{"compound": "InGaZnO4 in the amorphous phase", "system": "Ga atom (neighbours O at 1.88, 1.89, 2.08 and 2.22 Å; H at 1.54 Å; nearest metal Zn at 2.90 Å; 1.54 Å from the defect) at interstitial H (charge -1; as H on metal; nearest metals Ga at 1.5 Å, Zn at 2.3 Å, Ga at 2.5 Å, Ga at 2.9 Å and Zn at 3.0 Å)", "method": "r²SCAN ΔSCF", "remark": "not checked against measurements; a learned potential made the glass; the structure isn't a minimum in HSE06; usually not the lowest form at this charge; without the cell's charged background, about 0.2 eV higher per unit of positive charge", "core-electron binding energy shift ΔCEBE of Ga 2p from the Ga mean in the defect-free film [eV]": -0.19}